Simulation summary

## rhombohedral MgCd$_{4}$Te$_{5}$ in R3m
MACE-MPA-0+D3(BJ) (machine-learned potential) results
shear modulus (Hill average): 10.75 GPa
Young's modulus (Hill average): 29.51 GPa
elastic constant C11: 57.73 GPa
elastic constant C12: 31.16 GPa
elastic constant C13: 26.77 GPa
elastic constant C33: 60.70 GPa

## tetragonal LiSrBi in P4/nmm
HSE06 results
shear modulus (Hill average): 22.93 GPa
Young's modulus (Hill average): 55.41 GPa
elastic constant C11: 69.09 GPa
elastic constant C12: 11.98 GPa
elastic constant C13: 21.04 GPa
elastic constant C33: 42.51 GPa